Calculated properties

Task: estimate the r2SCAN + harmonic transition-state theory result for B_i migration in V2N (P-31m, #162) (fast-diffusion direction, parallel to the (001) plane) (remark: not checked against measurements; the lowest interstitial has a host atom off its site, which may take a high barrier to reach; in the undisturbed crystal it would dissolve less, bind to vacancies more strongly and perhaps move faster; one saddle of the network is mostly a move of host atoms, with an assumed prefactor).
Answer: common logarithm of the diffusion constant in m² s⁻¹ at 100 °C -38.6, common logarithm of the diffusion constant in m² s⁻¹ at 400 °C -24.2, common logarithm of the diffusion constant in m² s⁻¹ at 800 °C -17.6, diffusion activation energy Q (from the slope of the Arrhenius plot at 400 °C) 2.39 eV and log10 D_0 (D_0 in m²/s, T = 400 °C) -6.3

Q: What does HSE06 on r2SCAN geometries give for substitutional C on the Si site at the Si-core 30° Shockley partial in the basal plane of SiC (P63mc, #186) (4H polytype, Burgers vector 1/3⟨1-100⟩, line along ⟨11-20⟩, glide plane (0001), core structure: glide set, with its core atoms paired along the line, one defect per 12.3 Å of line) (remark: the same calculation in r2SCAN missed its lab check in Si)?
A: The segregation energy to the dislocation for charge state 0, sign chosen so that positive means attraction is 1.60 eV.

Q: What does HSE06 + transition-state theory with a kT/h prefactor give for an N dangling bond (back-bonded to two Si) near the SiO2/Si3N4 interface (4.9 Å into the amorphous Si3N4 from interface 1, total charge +1, reaction: N-H → bare N + H on a nearby anion) (remark: one path at one site in one model; may include a change elsewhere in the stack; the products have a lower arrangement; not checked against measurements)?
A: The log10 k_r (s⁻¹, ZPE-corrected, T = 125 °C) is 5.4 and the log10 k_r (s⁻¹, ZPE-corrected, T = 400 °C) is 8.7.

Q: What does HSE06 give for Ge_i migration in c-BN (path: the lowest for long-range travel, charge +2) (remark: a rival form or path lies close; not checked against measurements)?
A: The lowest eigenvalue of the saddle-point elastic dipole tensor relative to the orientation-averaged ground state (positive for lattice expansion) is -30.1 eV, the intermediate principal value of the saddle-point elastic dipole tensor relative to the orientation-averaged ground state (positive = expansive) is -5.6 eV and the ΔP_max, largest principal elastic dipole of the transition state after subtracting the orientation-averaged ground-state dipole (positive for dilatation of the crystal) is 36.6 eV.

Task: estimate the PBEsol on HSE06 geometries result for the S-C pair (S_O–C_O) in β-Ga2O3 (charge +1, spin 1/2, on the O site with 3 Ga at a mean 1.91 Å and the O site with 3 Ga at a mean 1.91 Å, about C1 symmetry, nucleus: Ga with 5 O at 1.92 to 2.03 Å, 4.29 Å from the atom with the most spin) (remark: this charge is never the stable one).
Answer: ⁶⁹Ga quadrupolar coupling constant C_Q 24.0 MHz and spin density integrated over the atom's Voronoi cell 0.016 electrons

Task: estimate the r2SCAN ΔSCF on r2SCAN+rVV10 geometries result for a C atom (in a molecule with no bond to the surface; bonded to H, 2 C and Ir; one of 8 alike) of intact adsorbed (1,3-cyclohexadiene)(methylcyclopentadienyl)iridium on hydroxylated α-cristobalite SiO2(101) (single silanols, 4.9 OH/nm²) (surface coverage 0.61 nm⁻²) (remark: its lab check passed, but had no case like this).
Answer: C 1s core ionization energy (relative to the vacuum level of the surface with no adsorbate, calibrated using one experimental peak) 289.92 eV

Q: What does r2SCAN give for the Si-Li pair (Si_Ga–Li_Ga) in GaN (charge 0, Cs symmetry, local vibrational mode: the 3rd highest of 11) (remark: may lie within the host's longitudinal optical band)?
A: The mode kinetic energy fraction on N at 1.79 Å from the defect Si atom (higher value of 2 such neighbors) is 0.24, the kinetic energy distribution (KED) fraction for the Si atom in the defect is 0.22, the kinetic energy distribution (KED) fraction for the more weakly contributing of 2 N atoms located 1.79 Å from the defect Si is 0.22 and the polar angle θ of the displacement relative to c (defect Si) is 89 degrees.

Task: estimate the PBEsol result for the band of the rock of NH2 bonded to Si (one mode per cell) at the reacting site before the step N-H* + N-HfCl3* → (N)2HfCl2* + HCl (earlier: HfCl4 binds at N-H and loses Cl as HCl) on β-Si3N4(0001) with 6.0 NH2/nm² and 6.0 NH/nm² (cell area 1.5 nm²) (remark: such values missed their lab check in r2SCAN+rVV10; less sure, as it couples to atoms that were held).
Answer: harmonic frequency ω 796 cm^-1

Task: estimate the r2SCAN result for an O atom (bonded to 2 In and 2 Ga; 3.97 Å from the defect) at an O vacancy holding one H (charge -1; as H on metal; the missing O was bonded to 1 In and 3 Zn; nearest metals Zn at 1.7 Å, Zn at 1.9 Å, In at 2.0 Å, Zn at 2.1 Å and Zn at 3.3 Å) in amorphous In-Ga-Zn oxide (In:Ga:Zn = 3:1:2) (remark: such values missed their lab check; a learned potential made the glass; it may ionize in a larger cell; metals trap two of the electrons, and in HSE06 such forms are almost never as stable as charge +1).
Answer: ¹⁷O quadrupole coupling constant (C_Q) 3.78 MHz and asymmetry parameter of the nuclear quadrupole interaction 0.45

Task: estimate the r2SCAN result for 1.4×10²¹ cm⁻³ S-doped GaAlAs2 (P-4m2 host, As-site dopant fraction 6.25%) (ordered alloy, periodically repeated neutral dopants, lattice constants fixed at the undoped r2SCAN values) (remark: not checked against measurements; rough, as the carriers share unlike valleys).
Answer: average relative change in lattice parameter for an unconstrained cell -0.045 %, relative change in lattice parameter c on relaxing the cell 0.018 %, strain ⊥ c expected on cell optimisation -0.077 %, dopant lattice expansion coefficient β = (Δa/a)/N -0.33 Å³ and computed bandgap variation arising from impurity-induced lattice strain alone 0.003 eV

Q: What does r2SCAN give for the N-Ca pair (N_O–Ca_La) in rhombohedral perovskite LaAlO3 (in the q = +2 charge state) (remark: such values missed their lab check)?
A: The mean O 1s BE shift vs. defect-free bulk in the initial-state approximation (2 atoms 3.6 Å from the defect centre, higher-valued of 2 groups at this distance) is 0.45 eV, the initial-state shift in O 1s core-electron binding energy (ΔCEBE) from its perfect-crystal value, for a single atom 4.0 Å from the defect center is 0.60 eV, the initial-state shift in O 1s core-electron binding energy (ΔCEBE) from its perfect-crystal value, for a single atom 4.1 Å from the defect center is 0.19 eV and the initial-state shift in O 1s core-electron binding energy (ΔCEBE) from its perfect-crystal value, for a single atom 4.5 Å from the defect center is 0.44 eV.

Task: estimate the r2SCAN result for an O atom (bonded to 1 In and 2 Ga; 2.72 Å from the defect) at an O vacancy (charge +2; the missing O was bonded to 3 In and 1 Ga; nearest metals Ga at 2.3 Å, In at 2.3 Å, In at 2.4 Å, In at 2.7 Å and Ga at 2.9 Å) in amorphous In-Ga oxide (In:Ga = 1:2) (remark: such values missed their lab check; a learned potential made the glass).
Answer: ¹⁷O quadrupole coupling constant (C_Q) 4.95 MHz and asymmetry parameter of the nuclear quadrupole interaction 0.76

Task: estimate the r2SCAN+rVV10 + harmonic transition-state theory on rescaled r2SCAN geometries and vibrations result for I_i migration in HfN (Fm-3m, #225) (lowest-energy state has I occupying a N site with that N displaced, partial pressures of HI and H2 both 1 bar, assuming dilute solution and no compound) (remark: not checked against measurements; the lowest interstitial has a host atom off its site, which may take a high barrier to reach; the small cell strains the interstitial, raising its energy; the small cell strains the saddle, raising its energy; a lower path may have been missed; reaching this path from the most stable site may cost more).
Answer: log10 permeability in atoms/(m·s) at 100 °C -223.9, log10 permeability in atoms/(m·s) at 400 °C -116.6 and log10 permeability in atoms/(m·s) at 800 °C -66.7

Q: What does HSE06-D3(BJ)//r2SCAN+rVV10 give for the reaction Sb(CH3)3(g) → Sb(CH3)2* + CH3* (dissociative adsorption; Sb(CH3)2 goes to the Sb atom and CH3 to the Al atom) at two bonded surface atoms (bare Al and bare Sb) on clean (110) face of AlSb (1.61 nm² surface cell) (remark: not checked against measurements)?
A: The precursor-state adsorption energy before reaction (negative = bound) is -1.50 eV and the E(product) − E(separated reactants) is -2.03 eV.

Q: What does rev-vdW-DF2 give for Cu(hfac) adsorbed on Al/Cu-terminated θ-CuAl2(101) (hfac: hexafluoroacetylacetonate) (remark: this method missed its lab check)?
A: The formation energy E_f with respect to solid copper and gaseous H2O, CH4, HF and H2 is 7.63 eV.

Q: What does r2SCAN+rVV10//rev-vdW-DF2 give for CH3CH(CH)NCHCNC(CH3)CH3* dissociation into CH3C(CH3)NCCHN* and CH3CHCH* on the Co/Si-terminated CoSi2(110) surface (remark: not checked against measurements)?
A: The ΔE_r (each adsorbed species calculated separately) is -0.42 eV.

Q: What does transition-state theory on HSE06-D3(BJ)//r2SCAN+rVV10 give for the reaction N2H4 → NHNH2* + H* (dissociative adsorption) on clean (110) surface of InAs (1.57 nm² surface cell) (remark: r2SCAN+rVV10 missed its lab check on barriers)?
A: The lg(r/s⁻¹) per free surface site, gas → TS, 1 Torr, 300 °C is -5.7, the lg(r/s⁻¹) per free surface site, gas → TS, 1 Torr, 400 °C is -4.6, the log10 of the rate constant in s⁻¹ from the adsorbed state at 100 °C is -14.1, the log10 of the rate constant in s⁻¹ from the adsorbed state at 200 °C is -8.6, the log10 of the rate constant in s⁻¹ from the adsorbed state at 300 °C is -5.1 and the log10 of the rate constant in s⁻¹ from the adsorbed state at 400 °C is -2.6.

Task: estimate the r2SCAN+rVV10 result for BCl3 adsorbed on TiN(111), with a full layer of F in the places of the next N (coverage 1.08 per nm², intact) (remark: an idealized termination).
Answer: d_min(Cl_ads···Ti_surf), nonbonded 4.09 Å and largest adsorption-induced change in B-Cl bond length 0.001 Å

Task: estimate the HSE06 ΔSCF on r2SCAN+rVV10 geometries result for a surface O atom (bonded to 2 Hf, and to Si of the adsorbate; level with the adsorbate-free surface's top heavy atom) beside reacted Si2H6 (split into H5Si2 (on Hf and O) and H (on Hf)) on clean (001)-oriented monoclinic HfO2 surface (surface coverage 0.95 nm⁻²) (remark: its lab check passed, but had no case like this; the surface is metastable, as it has a lower form; other products may be lower).
Answer: O 1s core ionization energy (relative to the vacuum level of the surface with no adsorbate, calibrated using one experimental peak) 537.28 eV and binding energy offset of the oxygen 1s photoemission peak from the substrate's own peak 1.23 eV

Task: estimate the RPBE//rev-vdW-DF2 result for the reaction Rh(cod)(Cp)* + H* → Rh(cod)* + CpH* on Rh(211) precovered with 11.2 H per nm² (1.78 nm² cell, cod: 1,5-cyclooctadiene) (remark: an adsorbate's ring lies on the surface, and has nearly left its metal; the barrier may be too high, as the path starts above the reactants' lowest state; the barrier may be too low, as DFT didn't follow the whole path; DFT didn't follow the whole path).
Answer: E_TS − E_IS, with the reactants adsorbed separately as the initial state 2.03 eV

Q: What does r2SCAN give for W5Si3 (I4/mcm, #140) (W5Si3-type, uniaxial tension along [100], other stress components relaxed)?
A: The [010] lateral strain at a longitudinal tensile strain of 1% is -0.3 %, the [010] lateral strain at a longitudinal tensile strain of 2.5% is -0.8 %, the [010] lateral strain at a longitudinal tensile strain of 5% is -1.5 %, the [010] lateral strain at a longitudinal tensile strain of 7.5% is -2.2 %, the [010] lateral strain at a longitudinal tensile strain of 10% is -3.0 % and the [010] lateral strain at a longitudinal tensile strain of 12.5% is -3.7 %.

Q: What does PBEsol give for Nb_4 on clean α-Al2O3(0001) (most favorable adsorption geometry found, cluster unreacted with the surface) (remark: the same calculation in r2SCAN+rVV10 missed its lab check; the program warned about an electronic state; the flat form isn't level)?
A: The energy released per atom on forming the adsorbed cluster from free gas-phase atoms (positive if exothermic) is 5.46 eV.

Q: What does CCSD(T) with measured sublimation enthalpies give for the reaction Ni(acac)2(g) + CH3CH2OH(g) → Ni(s) + 2 Hacac(g) + CH2CHOH(g) (Hacac: acetylacetone (enol), acac: acetylacetonate)?
A: The enthalpy of reaction at 298 K is 1.04 eV.

Q: What does r2SCAN give for an O atom (neighbours Ga at 1.78 Å (which has 4 O), Zn at 1.98 Å (4 O), In at 2.08 Å (6 O); 3.25 Å from the defect) at an O vacancy with one H 3.4 Å away (charge -1; as H on metal; the missing O was bonded to 2 Ga and 2 Zn; the metals nearest to the vacant site are Zn at 1.3 Å, Zn at 1.6 Å, Ga at 2.3 Å, In at 2.8 Å and Ga at 3.2 Å) in amorphous InGaZnO4 cooled from the melt at 3 K/ps (remark: not checked against measurements; a learned potential made the glass; it may ionize in a larger cell; metals trap two of the electrons, and in HSE06 such forms are almost never as stable as charge +1; without the cell's charged background, about 0.2 eV higher per unit of positive charge; with the core hole its sign may differ)?
A: The initial-state ΔBE(O 1s) vs. the O mean in the defect-free film is -0.51 eV and the initial-state O 1s core-level binding energy shift relative to the same atom in the defect-free structure is -0.79 eV.